Relaxed structures from a DFT study of these cases:
- W on Ga's site with added F near the interface of amorphous HfO2 on amorphous InGaZnO4
- W on Ga's site near the interface of amorphous HfO2 on amorphous InGaZnO4

They can include metastable forms and reference structures, such as a clean host or a free molecule. Learned potentials proposed many of the starting structures, and made any amorphous part.

A periodic cell (Ga19Hf40In20O160WZn20, charge +3), relaxed in r2SCAN:
260
Lattice="11 0 0 0 11 0 0 0 26.3517" pbc="T T T"
O 7.862 1.062 0.048
O 6.036 8.443 0.086
In 1.726 9.353 0.21
O 4.405 5.715 0.445
O 5.2 0.107 0.451
Ga 0.895 4.385 0.689
O 3.433 8.302 0.67
In 9.524 2.191 0.822
Zn 5.212 2.032 0.918
O 10.404 5.633 0.858
O 0.202 8.011 1.123
Zn 6.957 7.5 1.507
O 7.648 9.796 1.528
O 7.182 5.451 1.601
In 4.867 9.592 1.806
In 9.719 9.61 1.808
In 1.911 1.094 1.866
O 0.774 10.332 1.871
Zn 7.249 0.616 2.024
O 0.806 2.907 1.987
O 1.836 5.432 1.979
Ga 8.997 5.525 2.131
O 3.677 2.223 2.17
In 3.628 6.646 2.159
O 8.755 7.446 2.228
O 6.564 2.449 2.332
Ga 0.66 6.837 2.483
O 9.226 3.713 2.587
Zn 6.03 4.249 2.567
O 9.224 0.963 2.656
Zn 2.891 3.825 2.848
O 5.368 7.757 2.76
O 3.265 10.54 2.807
O 2.003 7.876 3.165
O 4.504 4.905 3.443
O 5.891 10.886 3.414
Ga 1.733 9.69 3.545
O 10.446 6.002 3.638
Zn 4.328 1.057 3.664
Zn 8.108 2.486 3.707
In 0.061 3.889 3.749
O 10.235 9.318 3.914
O 1.241 0.657 4.084
In 9.057 7.627 4.358
In 10.207 0.41 4.548
O 1.942 4.017 4.568
O 7.671 5.955 4.596
In 5.786 7.096 4.687
Ga 6.874 10.345 4.839
O 3.704 6.79 4.962
O 7.26 8.589 5.013
O 6.891 3.022 5.129
O 10.191 2.69 5.193
O 8.243 0.549 5.303
O 3.789 1.872 5.369
O 2.234 9.534 5.4
In 3.609 4.746 5.514
Ga 7.173 4.652 5.776
In 2.103 0.707 6.028
Ga 3.051 8.036 6.069
Zn 5.469 2.069 6.154
O 5.994 0.036 6.345
O 5.595 5.441 6.307
O 9.873 7.468 6.506
O 0.047 10.763 6.466
O 4.787 8.371 6.823
Zn 0.525 8.944 6.82
Ga 10.633 3.123 6.907
Ga 7.776 0.918 7.098
O 1.742 7.519 7.256
O 8.207 4.824 7.381
O 10.746 4.939 7.429
O 3.008 4.608 7.528
Ga 4.912 10.081 7.48
O 1.03 2.025 7.555
W 9.295 6.309 7.73
Zn 5.655 6.831 7.683
O 3.215 10.788 7.683
O 6.525 2.173 7.798
O 9.259 2.181 7.802
Zn 1.528 5.766 7.984
O 8.542 10.545 8.081
O 7.68 7.228 8.217
In 10.476 0.444 8.367
O 0.657 9.625 8.921
Zn 2.108 2.272 9.106
In 7.938 3.328 9.1
O 5.79 10.323 9.064
Ga 3.906 4.64 9.171
Ga 2.451 10.057 9.218
O 4.835 6.233 9.261
O 10.072 6.621 9.306
In 7.617 9.165 9.285
Zn 5.648 1.379 9.454
O 3.993 2.821 9.532
O 3.639 8.832 9.913
O 2.362 5.562 10.063
O 2.287 0.534 10.264
O 7.415 1.71 10.279
O 6.502 4.353 10.279
O 10.346 0.431 10.443
O 9.361 3.884 10.627
Ga 2.976 7.264 10.735
O 9.177 9.009 10.719
Ga 10.981 9.403 10.686
O 1.338 2.814 10.842
In 6.264 6.385 10.836
Ga 9.691 5.676 10.916
O 6.421 8.547 10.916
Ga 4.955 9.808 10.977
O 5.096 0.677 11.222
O 1.359 8.108 11.21
In 8.542 0.571 11.483
In 3.5 1.919 11.543
Ga 1.629 4.434 11.627
Zn 0.866 0.922 11.661
O 8.219 6.41 11.66
Zn 6.761 3.25 11.845
O 4.407 6.737 11.925
O 0.14 5.495 11.954
O 3.38 3.959 12.182
O 0.239 9.95 12.516
In 9.809 3.248 12.634
In 8.57 8.367 12.668
O 4.242 9.494 12.682
O 7.888 2.128 12.934
Ga 4.321 5.249 13.001
Ga 1.053 8.308 13.084
O 8.056 10.429 13.087
O 2.509 1.04 13.174
O 10.662 1.483 13.157
O 6.077 4.569 13.183
O 0.961 3.829 13.544
O 2.025 6.661 13.518
O 10.375 7.55 13.54
Zn 5.43 8.324 13.508
Zn 7.665 5.769 13.828
O 7.081 7.574 13.8
O 9.325 4.683 14.011
Zn 10.213 10.691 13.986
Zn 3.264 10.358 14.089
Hf 0.213 5.733 14.207
Hf 1.397 2.085 14.527
Hf 7.366 0.941 14.684
O 1.86 8.887 14.722
O 4.211 5.519 14.82
O 5.601 2.248 15.068
Hf 2.981 7.149 15.341
O 4.664 8.271 15.316
O 8.911 10.863 15.441
O 0.599 0.309 15.453
Hf 5.63 4.22 15.452
O 8.372 2.362 15.729
O 7.3 5.199 15.74
O 6.024 10.817 15.729
O 2.834 2.661 15.808
O 0.018 2.797 15.903
O 1.607 5.645 15.859
O 10.153 6.011 15.962
O 3.248 10.819 15.967
Hf 9.162 4.261 16.26
Hf 4.492 1.261 16.538
Hf 9.95 1.164 16.593
Hf 1.278 9.764 16.725
Hf 5.843 9.02 16.801
O 7.515 8.025 16.912
O 2.365 7.882 17.148
O 10.789 8.273 17.119
O 5.326 4.263 17.36
Hf 1.759 3.39 17.499
Hf 0.565 6.427 17.49
O 10.868 4.331 17.668
O 10.507 10.625 17.809
O 5.067 7.393 17.881
O 5.84 1.465 18.023
O 8.285 4.602 18.003
Hf 9.025 8.752 18.135
O 3.45 2.276 18.234
Hf 6.746 6.104 18.162
O 9.308 1.984 18.307
O 2.268 10.297 18.316
O 5.087 9.922 18.502
O 7.947 10.403 18.524
O 2.101 5.162 18.563
O 1.011 2.013 18.662
Hf 3.529 8.506 19.016
Hf 5.198 3.205 19.163
O 8.112 7.188 19.199
Hf 9.834 3.769 19.339
O 10.575 6.134 19.33
Hf 9.675 0.409 19.648
Hf 6.308 0.26 19.736
Hf 2.547 0.853 19.68
O 5.845 5.284 19.707
O 1.646 7.78 19.674
O 9.972 8.98 19.958
O 6.833 2.495 20.151
O 4.545 1.286 20.352
Hf 1.382 5.777 20.397
O 0.525 0.177 20.604
O 8.646 4.779 20.569
O 4.259 7.599 20.643
O 2.988 9.929 20.592
O 0.425 4.042 20.737
O 9.702 2.187 20.761
O 4.141 3.843 20.782
O 8.1 0.174 20.9
Hf 9.253 6.698 20.929
Hf 0.787 9.132 21.038
O 2.267 2.006 21.376
O 5.973 9.938 21.426
Hf 4.672 5.729 21.583
Hf 7.497 3.552 21.719
O 0.162 7.04 21.75
O 7.887 7.848 21.84
Hf 0.383 2.235 21.872
O 2.551 5.952 21.996
Hf 4.173 9.236 22.238
Hf 4.111 2.348 22.312
O 6.513 5.226 22.283
Hf 7.885 9.794 22.378
O 2.076 8.706 22.594
O 10.066 9.568 22.557
O 4.017 0.235 22.821
O 6.146 2.421 22.863
O 8.969 5.701 22.878
O 5.078 7.415 23.082
O 8.695 2.934 23.228
O 4.152 4.304 23.199
O 0.618 0.825 23.453
O 0.408 3.408 23.512
Hf 7.249 6.752 23.548
Hf 1.534 6.984 23.455
O 8.515 0.147 23.997
O 7.263 8.781 24.108
O 3.263 2.135 24.288
Hf 9.716 4.426 24.313
Hf 10.396 10.435 24.351
O 6.118 0.309 24.54
Hf 7.309 1.996 24.545
O 3.937 9.28 24.502
O 0.094 6.04 24.593
O 2.949 6.351 24.717
Hf 4.122 0.252 24.84
O 5.877 5.864 24.858
O 0.61 8.647 24.877
Hf 1.214 2.082 24.996
Hf 4.016 4.369 25.162
O 8.467 6.372 25.284
Hf 4.571 7.443 25.289
O 8.287 3.583 25.611
O 5.595 3.086 25.687
Hf 7.271 10.043 25.77
O 10.795 0.825 25.925
O 10.773 3.373 25.913
Hf 10.151 7.294 25.853
O 9.305 9.281 25.895
O 2.285 3.704 26.012
O 2.386 0.412 26.108
Zn 6.92 4.862 26.131

A periodic cell (Ga19Hf40In20O160WZn20, charge +3), relaxed in r2SCAN:
260
Lattice="11 0 0 0 11 0 0 0 26.3517" pbc="T T T"
O 7.806 1.056 0.037
O 6.074 8.351 0.136
In 1.809 9.354 0.269
O 5.3 10.961 0.34
Ga 0.896 4.541 0.686
O 3.474 8.177 0.747
In 9.419 2.241 0.804
O 4.505 5.067 0.806
O 10.379 5.704 0.846
Zn 5.504 1.874 0.866
O 0.214 8.076 1.198
O 7.665 9.759 1.554
O 7.296 5.501 1.734
Zn 7.098 7.621 1.662
In 1.955 1.17 1.761
In 4.908 9.553 1.797
O 0.802 10.421 1.849
Zn 3.241 3.855 1.877
O 1.877 5.707 1.897
In 9.753 9.675 1.883
O 3.866 2.054 1.953
Zn 7.376 0.585 2.148
O 1.212 3.153 2.078
Ga 9.126 5.558 2.242
O 6.792 2.468 2.294
Zn 5.995 4.214 2.347
In 3.801 6.52 2.277
O 8.816 7.442 2.505
O 9.333 0.906 2.579
O 9.398 3.709 2.592
Ga 0.696 6.966 2.594
O 3.278 10.579 2.623
O 5.453 7.747 2.818
O 4.42 4.516 3.354
O 5.882 10.888 3.358
Zn 4.305 1.074 3.61
O 1.761 8.106 3.55
Ga 1.754 9.979 3.55
O 10.548 5.978 3.681
Zn 8.216 2.62 3.811
In 0.238 3.876 3.815
O 10.195 9.407 3.976
O 1.277 0.824 4.072
O 3.655 6.621 4.531
In 10.234 0.435 4.598
In 9.218 7.654 4.626
Ga 6.891 10.313 4.768
In 5.689 7.268 4.862
O 7.3 8.563 4.957
O 10.13 2.602 5.094
O 8.199 0.574 5.224
O 6.947 3.119 5.206
O 2.703 9.844 5.213
O 3.818 2.042 5.312
O 1.631 4.281 5.257
In 3.696 4.42 5.284
Ga 2.705 7.999 5.29
O 8.356 6.027 5.74
O 5.567 5.502 6.04
In 2.16 0.751 6.09
Zn 5.57 1.969 6.056
Ga 7.196 4.653 6.101
O 5.909 10.938 6.217
O 4.553 8.207 6.457
O 0.228 10.718 6.451
O 1.667 7.431 6.671
Ga 10.523 3.049 6.84
Zn 1.358 5.536 6.775
O 9.896 7.643 6.795
Zn 0.462 8.857 7.032
Ga 7.841 0.747 7.085
O 10.551 4.852 7.139
Ga 4.795 9.851 7.22
O 3.214 4.99 7.421
Zn 4.488 6.578 7.458
O 0.961 2.043 7.569
W 9.168 6.246 7.734
O 8.732 10.242 7.7
O 3.294 10.829 7.722
O 6.49 1.93 7.799
O 9.212 2.04 7.776
O 7.99 4.662 7.812
In 10.488 0.353 8.35
O 7.769 7.175 8.563
O 5.707 9.846 8.797
O 0.795 9.577 8.925
Zn 5.752 0.824 9.239
In 7.773 3.035 9.156
Ga 3.76 4.662 9.237
O 10.144 6.218 9.244
Zn 1.811 2.351 9.252
O 4.852 6.177 9.253
In 7.726 9.323 9.275
Ga 2.548 10.145 9.264
O 3.671 2.877 9.538
O 7.641 0.536 9.772
O 3.539 8.8 10.07
O 2.214 0.612 10.298
O 6.383 4.14 10.321
O 2.453 5.518 10.328
O 10.364 0.249 10.437
In 6.573 6.308 10.388
O 9.463 8.504 10.651
Ga 0.053 9.45 10.706
O 5.036 0.476 10.944
Ga 2.944 7.222 10.903
O 0.986 2.894 10.966
O 8.724 2.886 11.013
O 6.593 8.557 10.973
Ga 5 9.613 11.016
Ga 10.098 6.672 11.088
O 1.163 7.884 11.202
In 3.63 1.841 11.483
In 8.55 0.804 11.566
O 8.296 6.254 11.618
Zn 0.85 0.894 11.745
Ga 1.755 4.418 11.709
O 0.058 5.321 11.901
Zn 6.872 3.341 12.004
O 4.491 6.743 11.975
In 10.161 3.436 12.344
O 3.479 3.815 12.262
In 8.289 8.363 12.531
O 0.411 9.976 12.531
O 4.3 9.465 12.74
O 7.146 1.712 12.949
Ga 4.461 5.185 12.933
O 8.405 10.344 13.003
Ga 0.985 8.29 13.113
O 2.536 1.069 13.152
O 10.549 1.547 13.159
O 6.171 4.553 13.334
O 10.298 7.419 13.267
O 1.976 6.648 13.495
Zn 5.325 8.054 13.49
O 1.073 3.851 13.601
Zn 7.788 5.751 13.769
O 7.06 7.512 13.886
Zn 10.122 10.681 13.944
O 9.375 4.56 13.996
Zn 3.261 10.332 14.073
Hf 0.189 5.687 14.2
Hf 1.35 2.031 14.526
Hf 7.194 1.001 14.803
O 4.188 5.495 14.771
O 1.774 8.813 14.768
O 5.491 2.293 15.252
Hf 2.938 7.099 15.338
O 4.613 8.221 15.333
O 0.485 0.259 15.418
Hf 5.636 4.276 15.487
O 8.762 10.897 15.49
O 8.286 2.426 15.752
O 7.321 5.247 15.777
O 5.852 10.806 15.768
O 2.743 2.59 15.858
O 10.995 2.768 15.931
O 1.589 5.614 15.881
O 10.143 6.042 15.924
O 3.112 10.801 15.934
Hf 9.133 4.276 16.247
Hf 4.375 1.227 16.601
Hf 9.864 1.154 16.571
Hf 1.25 9.771 16.72
Hf 5.792 8.993 16.794
O 7.485 8.041 16.97
O 2.333 7.872 17.168
O 10.747 8.283 17.154
O 5.343 4.384 17.42
Hf 1.7 3.395 17.502
Hf 0.542 6.439 17.491
O 10.836 4.367 17.652
O 10.475 10.655 17.835
O 5.036 7.411 17.926
O 5.796 1.491 18.043
O 8.29 4.638 18.036
Hf 6.75 6.122 18.175
Hf 9.005 8.779 18.174
O 9.293 2.024 18.311
O 3.413 2.309 18.265
O 2.251 10.333 18.321
O 5.051 9.953 18.494
O 2.071 5.172 18.576
O 7.941 10.445 18.579
O 0.974 2.067 18.742
Hf 3.502 8.525 19.02
Hf 5.186 3.242 19.15
O 8.115 7.21 19.235
Hf 9.824 3.824 19.342
O 10.587 6.138 19.358
Hf 6.292 0.293 19.74
Hf 9.65 0.476 19.651
Hf 2.504 0.883 19.701
O 1.643 7.803 19.722
O 5.871 5.319 19.767
O 9.968 8.926 20.01
O 6.822 2.521 20.137
O 4.518 1.314 20.369
Hf 1.393 5.793 20.417
O 0.482 0.2 20.636
O 8.658 4.833 20.608
O 2.952 9.959 20.619
O 4.254 7.641 20.666
O 9.656 2.248 20.78
O 4.109 3.886 20.761
O 0.413 4.077 20.784
O 8.097 0.203 20.942
Hf 9.277 6.757 20.946
Hf 0.77 9.144 21.09
O 2.239 2.037 21.402
O 5.964 9.963 21.437
Hf 4.702 5.75 21.569
Hf 7.514 3.563 21.704
O 0.19 7.046 21.803
Hf 0.352 2.271 21.884
O 7.888 7.873 21.893
O 2.578 5.956 22.032
Hf 4.162 9.28 22.219
Hf 4.102 2.387 22.274
O 6.529 5.24 22.334
Hf 7.87 9.836 22.419
O 2.093 8.7 22.639
O 10.082 9.562 22.61
O 3.988 0.281 22.819
O 6.149 2.422 22.812
O 8.993 5.747 22.931
O 5.079 7.433 23.101
O 8.692 2.979 23.25
O 4.202 4.334 23.182
O 0.606 0.868 23.472
Hf 1.596 6.967 23.496
O 0.388 3.441 23.551
Hf 7.265 6.761 23.561
O 8.55 0.15 24.014
O 7.215 8.778 24.14
O 3.251 2.218 24.278
Hf 9.722 4.461 24.343
O 6.16 0.27 24.43
Hf 10.42 10.457 24.39
Hf 7.288 1.999 24.512
O 3.959 9.348 24.509
O 0.135 6.06 24.636
Hf 4.167 0.349 24.815
O 3.03 6.364 24.849
O 0.665 8.671 24.944
Hf 1.196 2.13 25.007
O 5.831 5.858 24.987
Hf 4.111 4.285 25.139
Hf 4.615 7.564 25.205
O 8.483 6.423 25.314
O 5.586 2.865 25.548
O 8.266 3.616 25.64
Hf 7.249 10.043 25.784
O 10.784 0.898 25.944
Hf 10.198 7.354 25.885
O 9.315 9.297 25.918
O 2.398 0.417 26.048
O 10.793 3.421 26.001
O 2.303 3.763 26.038
Zn 7.116 5.087 26.203

A periodic cell (Ga19Hf40In20O160WZn20, charge +3), relaxed in r2SCAN:
260
Lattice="11 0 0 0 11 0 0 0 26.3517" pbc="T T T"
O 7.807 1.066 0.016
O 6.063 8.376 0.109
In 1.809 9.35 0.257
O 5.273 10.981 0.341
Ga 0.891 4.542 0.673
O 3.479 8.19 0.746
Zn 5.462 1.902 0.847
In 9.412 2.257 0.781
O 4.483 5.107 0.817
O 10.383 5.7 0.847
O 0.265 8.066 1.169
O 7.62 9.808 1.547
Zn 7.051 7.608 1.616
O 7.281 5.529 1.685
In 1.936 1.169 1.758
In 4.902 9.582 1.818
In 9.725 9.684 1.834
O 0.775 10.424 1.831
O 3.834 2.079 1.945
Zn 3.226 3.886 1.883
O 1.865 5.675 1.936
Zn 7.337 0.628 2.128
O 1.178 3.14 2.055
O 6.776 2.526 2.217
Ga 9.087 5.581 2.225
Zn 5.964 4.273 2.328
In 3.773 6.566 2.314
O 8.844 7.52 2.308
O 9.293 0.938 2.575
O 9.384 3.731 2.554
Ga 0.69 6.971 2.587
O 3.248 10.592 2.644
O 5.45 7.778 2.828
O 4.4 4.538 3.371
O 5.854 10.964 3.361
O 1.841 8.075 3.495
Ga 1.698 9.957 3.528
Zn 4.263 1.114 3.61
Zn 8.175 2.667 3.736
O 10.483 6.027 3.662
In 0.214 3.903 3.766
O 10.221 9.405 3.937
O 1.228 0.826 4.062
In 9.085 7.689 4.457
In 10.181 0.465 4.557
O 3.716 6.641 4.586
O 7.721 6.04 4.803
Ga 6.829 10.397 4.795
In 5.806 7.186 4.862
O 7.282 8.677 4.996
O 10.122 2.656 5.07
O 6.915 3.064 5.147
O 1.572 4.335 5.237
O 2.593 9.845 5.214
O 8.19 0.585 5.271
O 3.745 2.077 5.306
In 3.649 4.44 5.301
Ga 2.758 8.023 5.298
Ga 7.11 4.684 5.878
In 2.112 0.759 6.064
Zn 5.486 2.03 6.072
O 5.836 0.014 6.232
O 5.451 5.398 6.183
O 0.109 10.755 6.444
O 4.595 8.24 6.503
O 1.58 7.485 6.597
O 9.742 7.528 6.631
Zn 1.32 5.599 6.736
Ga 10.543 3.083 6.802
Zn 0.402 8.911 6.894
Ga 7.779 0.895 7.085
O 10.528 4.904 7.185
Ga 4.788 9.904 7.274
O 0.964 2.061 7.544
O 8.035 4.795 7.541
O 3.08 5.033 7.451
Zn 4.46 6.581 7.475
O 9.212 2.134 7.739
O 3.206 10.791 7.693
O 6.455 2.087 7.763
W 9.197 6.275 7.801
O 8.569 10.441 7.927
In 10.439 0.412 8.348
O 7.722 7.159 8.5
O 0.665 9.545 8.88
O 5.722 10.106 8.856
In 7.833 3.225 9.125
Zn 1.853 2.273 9.223
Ga 3.598 4.671 9.241
In 7.596 9.18 9.236
Ga 2.45 10.055 9.211
Zn 5.703 1.107 9.316
O 4.67 6.21 9.309
O 10.15 6.428 9.303
O 3.727 2.868 9.491
O 3.579 8.783 9.936
O 7.55 1.342 9.98
O 2.218 0.513 10.271
O 6.42 4.257 10.334
O 10.399 0.375 10.427
O 2.35 5.506 10.41
In 6.288 6.394 10.599
O 9.222 3.801 10.659
O 9.171 9.001 10.685
Ga 10.979 9.378 10.673
Ga 2.964 7.227 10.842
Ga 9.636 5.598 10.904
O 6.439 8.567 10.936
O 5.057 0.59 11.049
O 1.225 2.785 11.008
Ga 4.924 9.721 10.959
O 1.321 8.091 11.243
In 8.58 0.552 11.48
In 3.514 1.881 11.472
O 8.16 6.375 11.618
Zn 0.871 0.844 11.751
Ga 1.658 4.386 11.811
Zn 6.841 3.396 11.955
O 4.501 6.727 11.979
O 10.99 5.298 12.051
O 3.438 3.825 12.331
O 0.204 9.939 12.536
In 9.877 3.257 12.632
In 8.51 8.343 12.592
O 4.247 9.461 12.68
O 7.869 2.1 12.874
Ga 4.401 5.194 12.984
Ga 0.998 8.293 13.102
O 8.119 10.432 13.113
O 2.536 1.006 13.166
O 10.651 1.478 13.232
O 6.146 4.58 13.328
Zn 5.403 8.185 13.442
O 1.975 6.626 13.505
O 10.325 7.517 13.535
O 1.014 3.829 13.661
Zn 7.699 5.817 13.935
O 7.116 7.609 13.869
Zn 10.157 10.654 14.004
O 9.296 4.626 14.092
Zn 3.276 10.315 14.08
Hf 0.159 5.728 14.244
Hf 1.432 2.038 14.542
Hf 7.378 0.931 14.688
O 1.842 8.852 14.729
O 4.189 5.484 14.815
O 5.626 2.243 15.106
Hf 2.965 7.109 15.318
O 4.657 8.224 15.288
O 0.595 0.268 15.474
Hf 5.62 4.219 15.483
O 8.889 10.844 15.497
O 8.398 2.352 15.727
O 6.028 10.806 15.726
O 2.862 2.621 15.834
O 7.28 5.223 15.856
O 1.588 5.643 15.883
O 0.081 2.755 15.969
O 10.129 6.009 16.012
O 3.256 10.78 15.96
Hf 9.159 4.239 16.307
Hf 4.498 1.229 16.542
Hf 9.964 1.142 16.607
Hf 1.296 9.739 16.726
Hf 5.832 8.99 16.758
O 7.524 8.043 16.938
O 2.388 7.866 17.152
O 10.801 8.267 17.152
O 5.298 4.275 17.398
Hf 1.756 3.367 17.505
Hf 0.579 6.418 17.517
O 10.875 4.331 17.685
O 5.08 7.38 17.89
O 10.513 10.617 17.856
O 5.849 1.459 18.029
O 8.299 4.585 18.065
O 3.452 2.248 18.244
Hf 6.768 6.095 18.157
Hf 9.037 8.756 18.157
O 9.337 2.006 18.317
O 2.284 10.288 18.323
O 5.101 9.917 18.478
O 2.106 5.144 18.584
O 7.983 10.419 18.578
O 1.019 2.018 18.715
Hf 3.547 8.498 19.002
Hf 5.201 3.197 19.157
O 8.132 7.178 19.207
Hf 9.859 3.804 19.373
O 10.607 6.104 19.374
Hf 6.324 0.262 19.734
Hf 9.675 0.446 19.658
Hf 2.548 0.851 19.678
O 5.888 5.27 19.739
O 1.669 7.768 19.695
O 9.984 8.876 20.009
O 6.853 2.496 20.13
O 4.554 1.296 20.358
Hf 1.417 5.768 20.427
O 0.509 0.161 20.629
O 8.687 4.817 20.625
O 4.281 7.605 20.649
O 2.992 9.925 20.602
O 9.699 2.213 20.782
O 4.118 3.867 20.76
O 0.456 4.043 20.785
O 8.114 0.186 20.934
Hf 9.289 6.755 20.945
Hf 0.801 9.114 21.066
O 2.267 1.999 21.38
O 5.978 9.949 21.426
Hf 4.706 5.731 21.564
Hf 7.503 3.566 21.693
O 0.209 7.032 21.798
Hf 0.388 2.233 21.882
O 7.883 7.863 21.875
O 2.591 5.954 22.042
Hf 4.181 9.268 22.214
Hf 4.111 2.371 22.279
O 6.531 5.242 22.327
Hf 7.892 9.823 22.414
O 2.102 8.694 22.624
O 10.078 9.554 22.603
O 4 0.266 22.811
O 6.149 2.415 22.8
O 9.001 5.764 22.926
O 5.084 7.436 23.101
O 8.685 2.985 23.229
O 4.203 4.323 23.181
O 0.625 0.848 23.473
O 0.395 3.423 23.535
Hf 1.593 6.972 23.501
Hf 7.266 6.769 23.558
O 8.55 0.152 24.004
O 7.236 8.784 24.132
O 3.253 2.203 24.273
Hf 9.732 4.457 24.32
O 6.149 0.279 24.435
Hf 10.42 10.452 24.383
Hf 7.289 2.002 24.501
O 3.943 9.338 24.505
O 0.132 6.06 24.638
Hf 4.153 0.334 24.812
O 3.023 6.36 24.85
O 0.654 8.668 24.928
Hf 1.198 2.128 25.007
O 5.822 5.862 24.98
Hf 4.111 4.303 25.14
Hf 4.607 7.564 25.213
O 8.476 6.426 25.306
O 5.598 2.903 25.539
O 8.279 3.615 25.616
Hf 7.24 10.058 25.781
O 10.774 0.905 25.933
Hf 10.19 7.348 25.896
O 9.315 9.31 25.932
O 2.386 0.414 26.046
O 10.795 3.427 25.978
O 2.304 3.766 26.031
Zn 7.117 5.07 26.172
